- ordered Si0.5Ge0.25Sn0.25 [P3m1, No. 156], neutral Sn antisite on the Si site (next to 3 Ge and 1 Si), 32-atom supercell: DFT-LDA density of states within about 0.4 eV of the Fermi level 0.098 states/eV per atom
- C1 Hf1 N2 Ti2 [P3m1, No. 156], neutral Ti monovacancy (next to 6 N), 24-atom simulation cell, +2.4% equibiaxial strain parallel to (0001): DFT (PBEsol) density of states within about 0.4 eV of the Fermi level 0.230 states/eV per atom
- WGeSi [Cm], As substituting for Si (next to 5 Ge and 5 W), 1 in 12: optB88-vdW density of states within about 0.4 eV of the Fermi level 0.215 states/eV per atom
- N2 Ti1 W1 [P-6m2, No. 187], Bi at the W position, 1 in every 9 substituted: DFT (PBEsol) density of states within about 0.4 eV of the Fermi level 0.350 states/eV per atom
- ordered Hf0.25Zr0.5Ti0.25N [R3m, No. 160], Ta at the Zr position (site 1 of 2), 25% Ta doping: DFT (PBE) density of states within about 0.4 eV of the Fermi level 0.372 states/eV per atom
- fluorite-type LuH2 [Fm-3m], Ti substituting for Lu, 1 in 8: DFT-LDA density of states within about 0.4 eV of the Fermi level 0.225 states/eV per atom
- Li9Al4 [P-1], Si substituting for Al (site 2 of 2), 1 in 8: DFT (PBE) density of states within about 0.4 eV of the Fermi level 0.244 states/eV per atom
- K2 Mo1 O6 Ru1 [P4/mmm, No. 123], In at the Ru position, 1 in every 4 substituted: DFT (r2SCAN) density of states within about 0.4 eV of the Fermi level 0.340 states/eV per atom
- hexagonal TiB2, W at the Ti position, 1 in every 8 substituted: DFT (r2SCAN) density of states within about 0.4 eV of the Fermi level 0.200 states/eV per atom
- fcc Ru, Rh substitutional, 1 in every 27 substituted: DFT (PBEsol) density of states within about 0.4 eV of the Fermi level 1.010 states/eV per atom
- Ag6 As1 O8 P1 [P23, No. 195]: DFT (PBEsol) (remark: doubtful) density of states within about 0.4 eV of the Fermi level 0.081 states/eV per atom
- Ni1 Se1 Te1 [P3m1, No. 156], neutral interstitial H atom, 27-atom supercell: r²SCAN+D3(BJ) density of states within about 0.4 eV of the Fermi level 0.442 states/eV per atom
- Pt3Rh5 [I4/mmm]: revPBE density of states within about 0.4 eV of the Fermi level 1.517 states/eV per atom
- Hf1 N6 Ti1 Zr4 [Cm, No. 8], Se at the N position (site 4 of 6), 16.7% Se doping: DFT (PBE) density of states within about 0.4 eV of the Fermi level 0.392 states/eV per atom
- hcp Co [P63/mmc, No. 194], Fe substitutional, 6.25% Fe-doped, under -3% (0001) epitaxial strain: PBE+rVV10L density of states within about 0.4 eV of the Fermi level 1.049 states/eV per atom, spin polarisation near the Fermi level -52.96 %, net spin moment of the cell 26.41 μB, largest spin moment on one atom 2.510 μB
- ordered Sn0.125Si0.875 [P3m1, No. 156]: WC density of states within about 0.4 eV of the Fermi level 0.095 states/eV per atom
- Al2 Cu1 Pt2 [P3m1, No. 156]: DFT-LDA density of states within about 0.4 eV of the Fermi level 0.416 states/eV per atom
- N1 Nb1 Ta1 [P4/nmm, No. 129], neutral Ta monovacancy, 24-atom supercell: r²SCAN+SOC density of states within about 0.4 eV of the Fermi level 0.626 states/eV per atom
- Co2 Ni1 Si6 [P-3m1, No. 164], Fe at the Co position, 25% Fe doping: SCAN density of states within about 0.4 eV of the Fermi level 0.302 states/eV per atom
- ordered Sn0.25Si0.25Ge0.5 [P3m1, No. 156]: LAK density of states within about 0.4 eV of the Fermi level 0.049 states/eV per atom
- C3 Ge4 Si3 [Cm, No. 8], As at the Ge position (site 3 of 4), 1 in every 12 substituted: DFT-LDA density of states within about 0.4 eV of the Fermi level 0.210 states/eV per atom
- ordered TiVSi1.5Ge0.5 [Fmm2, No. 42]: DFT (PBEsol) density of states within about 0.4 eV of the Fermi level 0.646 states/eV per atom, energy of mixing from TiVGe2 and TiVSi2 in the Pmm2 structure 7.325 meV/atom
- Ca1 Mg14 Mn1 [Amm2, No. 38]: DFT-LDA density of states within about 0.4 eV of the Fermi level 0.531 states/eV per atom, spin polarisation near the Fermi level -19.53 %, largest spin moment on one atom 3.843 μB
- As2 Fe1 K1 Mn1 [Cmme, No. 67]: DFT (PBEsol) density of states within about 0.4 eV of the Fermi level 0.638 states/eV per atom, spin polarisation near the Fermi level -35.36 %, largest spin moment on one atom 1.650 μB
- MnP-type PdGe, neutral Ge monovacancy, 32-atom supercell: DFT (r2SCAN) density of states within about 0.4 eV of the Fermi level 0.282 states/eV per atom
- Hg1 Mg2 [Pnma, No. 62]: r²SCAN+rVV10 density of states within about 0.4 eV of the Fermi level 0.298 states/eV per atom
- As3 Cd4 Rb1 [R-3m, No. 166]: DFT (r2SCAN) density of states within about 0.4 eV of the Fermi level 0.045 states/eV per atom
- Ti2FeCo [P4/mmm], Mn substituting for Co, 25% Mn: DFT (r2SCAN) density of states within about 0.4 eV of the Fermi level 0.471 states/eV per atom, spin polarisation near the Fermi level 35.50 %, net spin moment of the cell 2.262 μB, largest spin moment on one atom 1.258 μB
- Hf2 Ni2 Sn1 [P4/mbm, No. 127]: DFT (r2SCAN) density of states within about 0.4 eV of the Fermi level 0.426 states/eV per atom
- Al6 Ta1 Ti1 [Cmmm, No. 65]: DFT-LDA density of states within about 0.4 eV of the Fermi level 0.324 states/eV per atom
- WN [P3m1], neutral B interstitial, under +1% of biaxial strain in the (0001) plane, 36-atom cell: SCAN density of states within about 0.4 eV of the Fermi level 0.413 states/eV per atom
- A15 Nb3Ga [Pm-3n], neutral Ga vacancy, 32-atom cell: DFT (PBE) density of states within about 0.4 eV of the Fermi level 1.174 states/eV per atom